DFT results

trigonal PdNa2C2 (P-3m1, #164), (0001) plane strained biaxially by +2.4%; PBEsol (remark: doubtful); hole effective mass (harmonic mean over directions): 0.723 m₀
zinc-blende SnC (F-43m); PET-MAD-S 1.6+D3(BJ) (machine-learned potential); bulk modulus B: 138 GPa
monoclinic ordered Al0.5In0.5N (Pm, #6), ordered Pm structure with 56% unlike-atom pairs; PBEsol (remark: doubtful: the cells may differ in a second way, such as a distortion that only some of them made, so their differences needn't come from the stated change); mass density: 6.371 g/cm3; average distance from each atom to its closest neighbor: 2.030 Å; lattice parameter a: 5.887 Å; b: 2.952 Å; c: 7.745 Å; conventional-cell β: 99.40 °
CsPbI3 (I4/mcm), +3.6% uniaxial strain along [100]; AM05; electron effective mass m*: 0.18 m₀